Fe6CoPt2Ni [P4mm], Cu substituting for Fe (next to 4 Fe and 8 Pt), 8.33% Cu by DFT-PBEsol → unit-cell edge length a 2.726 Å, unit-cell edge length c 16.16 Å, doped-site bond distance d_avg, averaged over the 12 nearest neighbours 2.672 Å, change in average atomic volume -0.137 %
Ni₂Pt₂GeSi [P4mm] by optB88-vdW → electronic DOS in a window of about ±0.4 eV centered on the Fermi energy 0.215 states/eV per atom
ZrHfPbBaO₆ [Cm] by AM05 (remark: doubtful: it includes the strain energy of another functional's geometry) → E_f -2.90 eV/atom
Ir₂Ti [Fd3̄m] by r2SCAN-L → computed band gap 0.00 eV